Calculated properties

Compound; Space group; System; Method; Result
Pt2NiPdTe8; P-1; -; PBEsol+DMFT; "max. long-lived d moment (PM state) 0.029 Bohr magnetons; maximum instantaneous local moment of a d shell 0.719 Bohr magnetons; quasiparticle mass enhancement 1.009"
G-phase MnAl12; -; +1.5% uniaxial strain along [111], other dimensions held; MACE-MPA-0 (machine-learned potential); "elastic strain energy 1.516 meV atom⁻¹; uniaxial stress (+ tensile, − compressive) 2.030 GPa"